Computed values

## Al dopant at the coincidence-site-lattice interface between Ir(111) and two stacked graphene sheets, 1 solute atom/0.83 nm², supercell matching 13:16 surface cells, rotation θ = 13.9°, ε(graphene) = -0.5%, -0.5%
RPBE+D4 results
remark: the same calculation in r2SCAN missed its lab check; an idealized interface, with no sites tried inside the graphene; its dispersion energy is unsure; its electronic state is unsure
Rice-Wang change in the work of separation per solute atom (negative if embrittling) (solute on the Ir fracture surface): -0.14 eV

## metastable Al₃Sc(111)/N-terminated wurtzite AlN(0001̄) coincidence interface with Cl substituting for Sc, areal solute density 1/1.16 nm⁻², commensurate 4:13 surface cells, θ = 13.9°, ε(AlN) = 3.2%, 3.2%
r²SCAN results
remark: this method missed its lab check; an idealized interface, with no sites tried inside the AlN; the clean interface may be only metastable; the conductor would break within itself first; the fracture surfaces are metastable; includes a transfer of charge that parted faces wouldn't have
Rice-Wang change in the work of separation per solute atom (negative if embrittling) (solute on the AlN fracture surface): -0.25 eV
change in the work of separation per area (solute on the AlN fracture surface): -0.03 J/m²

## Fe at the Σ5 (310)[001] symmetric tilt grain boundary in fcc Cu, one solute atom per 0.81 nm²
GGA-PBEsol results
remark: only its sign in r2SCAN was checked against measurements
Rice-Wang change in the work of separation per solute atom (negative if embrittling) (solute left where the cleavage finds it): 0.50 eV

## interstitial O at the Σ11 (113)[11̄0] symmetric tilt grain boundary in fluorite CoSi₂, one segregated atom for every 0.94 nm² of boundary
GGA-PBEsol results
remark: not checked against measurements; it's nearly two separate defects in one place; on the faces it's nearly two separate defects; the fracture surfaces are metastable
Rice-Wang change in the work of separation per solute atom (negative if embrittling) (solute left where the cleavage finds it): -1.24 eV